Simulation summary

elementary step CH2NC(CH3)NC* + O* → CHNC(CH3)NC* + OH* on Ru(10-15) by rev-vdW-DF2 (remark: this method missed its lab check) -> activation energy relative to the separately adsorbed reactants 1.69 eV
the reaction CH2C(O)CHC* + O* → CHC(O)CHC* + OH* on Mo(110) by rev-vdW-DF2 (remark: this method missed its lab check) -> activation energy relative to the separately adsorbed reactants 1.59 eV
elementary step CH3C(O)CHCCHCH* + O* → CH3C(O)CHCCHC* + OH* on Ir(111) by r2SCAN+rVV10//rev-vdW-DF2 (remark: the same calculation in rev-vdW-DF2 missed its lab check) -> activation energy relative to the separately adsorbed reactants 1.37 eV
elementary step CH2C(O)CHC(CH2)O* + O* → CH2C(O)CHC(CH)O* + OH* on Rh(211) by RPBE//rev-vdW-DF2 -> activation energy relative to the separately adsorbed reactants 1.52 eV
elementary step Al(CH3CH(CH2)CH3)2* + CuI* → Al(CH3CH(CH2)CH3)2I* + Cu* on the Al termination of θ-CuAl2(001) by r2SCAN+rVV10//rev-vdW-DF2 (remark: the same calculation in rev-vdW-DF2 missed its lab check; the barrier may be too low, as DFT didn't follow the whole path) -> activation energy relative to the separately adsorbed reactants 0.84 eV
conversion of adsorbed Al(CH3)3 and adsorbed RhCl(PF3)2 into adsorbed Al(CH3)3Cl and adsorbed Rh(PF3)2 on Al/Rh-terminated RhAl(110) by optB88-vdW//rev-vdW-DF2 (remark: the same calculation in rev-vdW-DF2 missed its lab check; only an estimate, as no saddle converged) -> activation energy relative to the separately adsorbed reactants 0.18 eV
the reaction TiF2* + H* → TiF* + HF* on N/Ti-terminated TiN(100) by optB88-vdW//rev-vdW-DF2 (remark: the same calculation in rev-vdW-DF2 missed its lab check; freeing the products takes more than this barrier; a reactant or product has no intact minimum) -> activation energy relative to the separately adsorbed reactants 2.61 eV
elementary step HCOOH* + Cl* → HCOO* + HCl* on W(110) by rev-vdW-DF2 (remark: this method missed its lab check; a lower path, on which other bonds change too, may exist) -> activation energy relative to the separately adsorbed reactants 1.49 eV
elementary step CH3CH(CH3)NCH* + O* → CH3CH(CH3)NC* + OH* on Ni(111) by rev-vdW-DF2 (remark: this method missed its lab check) -> activation energy relative to the separately adsorbed reactants 1.33 eV